Computed values

[hybrid DFT (HSE06)] α-Al2O3 (space group R-3c, No. 167), Be_Al center, charge +1, spin 1, about C1 symmetry, nucleus: O with 4 Al at 1.87 to 2.03 Å, 2.48 Å from the atom with the most spin: l = 1 component of the spin population in the atom's PAW sphere = 0.107 electrons
[hybrid DFT (HSE06)] wurtzite AlN (space group P63mc), B on Al's site next to interstitial N, charge +1, spin 1, about Cs symmetry, nucleus: N with 1 N at 1.27 Å and 2 Al at 1.89 Å, part of the defect, 1.27 Å from the atom with the most spin (remark: the ground state is unsure): l = 1 component of the spin population in the atom's PAW sphere = 0.502 electrons
[hybrid DFT (HSE06)] low quartz (O2Si), Ge_Si-Sn_Si, charge -1, spin 1/2, about C1 symmetry, nucleus: O with 1 Si at 1.61 Å and 1 Ge at 1.75 Å, 3.33 Å from the atom with the most spin (remark: a lower, rearranged state exists): l = 1 component of the spin population in the atom's PAW sphere = 0.006 electrons
[hybrid DFT (HSE06)] monoclinic Ga2O3, N_O-Zn_Ga, charge +2, spin 1, on the Ga site with 4 O at a mean 1.84 Å and the O site with 3 Ga at a mean 1.91 Å, about C1 symmetry, nucleus: N with 1 O at 1.27 Å and 1 Zn at 2.20 Å, part of the defect and with the most spin (remark: the ground state is unsure): l = 1 component of the spin population in the atom's PAW sphere = 0.909 electrons
[hybrid DFT (HSE06)] GaN, As_N-Be_Ga, charge 0, spin 1/2, about Cs symmetry, nucleus: N with 1 Be at 1.73 Å and 3 Ga at 1.95 to 1.97 Å, 2.99 Å from the atom with the most spin, mean of 2 alike: l = 1 component of the spin population in the atom's PAW sphere = 0.050 electrons
[hybrid DFT (HSE06)] m-HfO2, C_O-Nb_Hf, charge 0, spin 1/2, on the O site with 4 Hf at a mean 2.20 Å, about C1 symmetry, nucleus: O with 3 Hf at 2.04 to 2.15 Å, 2.9 Å from the atom with the most spin (remark: this charge is never the stable one): l = 1 component of the spin population in the atom's PAW sphere = 0.019 electrons
[hybrid DFT (HSE06)] hafnon (HfO4Si), Cu_Hf center, charge 0, spin 3/2, about Cs symmetry, nucleus: O with 1 Si at 1.62 Å, 1 Cu at 2.18 Å and 1 Hf at 2.21 Å, 2.18 Å from the atom with the most spin, mean of 2 alike (remark: a lower, rearranged state exists; the ground state is unsure): l = 1 component of the spin population in the atom's PAW sphere = 0.063 electrons
[hybrid DFT (HSE06)] ordered Hf0.5Zr0.5O2 (space group Pc, No. 7), Rh_Hf center, polar orthorhombic phase, Hf and Zr in alternate (001) planes, charge 0, spin 1/2, about C1 symmetry, nucleus: O with 1 Rh at 1.98 Å, 1 Zr at 2.21 Å and 1 Hf at 2.22 Å, 1.98 Å from the atom with the most spin: l = 1 component of the spin population in the atom's PAW sphere = 0.077 electrons
[hybrid DFT (HSE06)] monoclinic ZrO2 (space group P21/c), Fe on Zr's site, charge -2, spin 2, about C1 symmetry, nucleus: O with 3 Zr at 2.11 to 2.21 Å and 1 Fe at 2.24 Å, 2.24 Å from the atom with the most spin, mean of 2 alike: l = 1 component of the spin population in the atom's PAW sphere = 0.015 electrons
[hybrid DFT (HSE06)] bixbyite In2O3 (space group Ia-3, No. 206), Rh_In center, charge +2, spin 1, on the In site with 6 O at a mean 2.18 Å, about Ci symmetry, nucleus: O with 1 Rh at 1.87 Å and 3 In at 2.28 to 2.45 Å, 1.87 Å from the atom with the most spin, mean of 2 alike: l = 1 component of the spin population in the atom's PAW sphere = 0.256 electrons
[hybrid DFT (HSE06)] bixbyite O3Y2, Al_Y center, charge +2, spin 1, on the Y site with 6 O at a mean 2.28 Å, about C2 symmetry, nucleus: O with 1 Al at 1.85 Å and 3 Y at 2.43 to 2.66 Å, 2.81 Å from the atom with the most spin, mean of 2 alike: l = 1 component of the spin population in the atom's PAW sphere = 0.087 electrons